When Hf₀.₅Zr₀.₅O₂:(Sc,W) in the polar Pca2₁ phase, on 12.5% and 6.25% of cation sites respectively (cell relaxed to zero stress, single Hf₁₃Zr₁₃Sc₄W₂O₆₄ SQS, all units switched together via the tetragonal structure) is calculated with r²SCAN (remark: not checked against measurements; the tetragonal structure is distorted), the switching barrier is 36.9 meV per formula unit, the energy of the reversed state relative to the start, with the dopants left in place is 2.8 meV per formula unit and the spontaneous polarization (half the charge switched along c) is 48.1 μC/cm².
We ran r²SCAN on Mg/Ge co-substituted wurtzite AlN with cation-site fractions of 16.7% Mg and 16.7% Ge (σ = 0, Al₃₂Mg₈Ge₈N₄₈ SQS (one configuration), homogeneous P reversal, wurtzite → h-BN-like → inverted wurtzite) (remark: not checked against measurements) and found that its switching barrier is 261.7 meV per formula unit, its energy of the reversed state relative to the start, with the dopants left in place is -1.9 meV per formula unit and its spontaneous polarization (half the charge switched along c) is 132.4 μC/cm².